DFT results

ε-FeO(OH) (Pmn21) / r2SCAN+U / average spin moment m_s per Fe site including the moments it induces: 5 μB
strontium cerium neptunium nitride Sr3CeNp2N6 (C2/m) / DFT (r2SCAN) / n-type DOS effective mass: 1.5 m_0 / effective density of states in the conduction band at 300 K: 4.8e+19 cm^-3 / separation between the lowest conduction band and the next one of the same spin: 0.00 eV / effective mass (holes): 3.2 m_0 / density of states effective mass of holes: 2.4 m_0 / effective valence band density of states (300 K): 9.1e+19 cm^-3
LaBi5 intermetallic (Cmmm) / r2SCAN+rVV10 / maximum ρλ over the transport axes: 18.9 ×10⁻¹⁶ Ω m²
ScNiPtGa intermetallic (P-6m2) / DFT (r2SCAN) / average volume per atom: 16 Å3/atom